Simulation summary

Within rev-vdW-DF2, Rb₂KRhCl₆ (rubidium potassium rhodium chloride) [P-3m1, #164] is found to have a lowest optical phonon at the zone centre (negative if imaginary) of 42.42 cm⁻¹.